DFT results

rutile-type TiO2–GeO2 superlattice with (101) interfaces, 2 and 2 cation planes in turn, stress-free / DFT-PBEsol (remark: not checked against measurements) / formation energy from 0.5 rutile TiO2 and 0.5 rutile GeO2 54.5 meV per formula unit